First-principles data

formula; symmetry; method; calculated band gap [eV]
C₁₈H₁₅FO; Pc; HSE06 hybrid DFT; 4.5
Rb2NiPt2O6; C2/m; HSE06 hybrid DFT; 3.5